Simulation summary

When cubic MgAg7 [No. 225] is calculated with DFT (r2SCAN), the R(450 nm) is 87 %, the R(550 nm) is 93 %, the R(633 nm) is 95 % and the R(650 nm) is 95 %.